- Mg2Cd3Se2Te3 (Cm), (010) surface, 4.5 Å film: DFT-r2SCAN surface energy γ 0.30 J/m²